Simulation summary

Formula; Space group; System; Functional; Remark; Energy of formation [eV]
Ca3ZrTa3N8; R-3m; neutral Ca vacancy, 30-atom cell, from the pure elements; r²SCAN+SOC; doubtful: it includes the strain energy of another functional's geometry; 2.65